{"formula": "Y8AlSi2O16(AsO4)", "sg": "P1", "xc": "HSE06 hybrid DFT", "computed minimum direct band gap [eV]": 5.72, "computed band gap including spin-orbit coupling [eV]": 5.68}
{"formula": "Ga11ZrO18", "sg": "Cm, no. 8", "xc": "r2SCAN meta-GGA", "mean atomic volume [Å^3/atom]": 11}